DFT results

[HISS] interstitial H near the interface of ZrO2/SiO2 on Si(001), 1.0 Å into the amorphous ZrO2 from interface 3, the second interface of SiO2 with ZrO2, bonded to 1 O at charge +1, bonded to 2 Zr at charge -1 (remark: one site in one model; one charge is only metastable; the H stays a proton, with its electrons on the stack's own atoms; the same calculation in HSE06 missed its lab check): transition level above valence band of Si (+1/0) = 2.00 eV
[r²SCAN molecular dynamics] MoS2, S recoil, 2H stacking, CN = 3 (Mo), 150-atom cell, 0 K, cell parameters from r2SCAN+rVV10, launched about 3° from a bond line but away from the bonded atom, 98° off the nearest bond, 133° to c, miss distance 0.2 Å from the S atom 4.8 Å in front, one MD trajectory, 9.09 eV PKA: time of the highest potential energy = 74.4 fs, distance of the struck atom from its site (at the highest potential energy) = 2.83 Å, closest Mo-Mo approach in the cell = 3.01 Å, closest Mo-S approach in the cell = 2.21 Å, closest S-S approach in the cell = 1.79 Å